DFT results

r2SCAN+rVV10 predicts that a free-standing wurtzite (P6_3mc) ZnO(0001) slab with 7 cation layers (OH⁻/H⁺ adsorbed on the positive/negative polar surface, 2 of each per 2×2 supercell of area 36 Å²) (remark: not checked against measurements) has a σ_surf along the 6.46 Å cell vector (tension-positive convention) of 1.12 N/m, a τ⊥ (surface stress normal to the 6.46 Å cell edge, tension positive) of 1.16 N/m and an absolute off-diagonal component of the surface stress tensor, with one axis along the 6.46 Å cell edge of 0.08 N/m.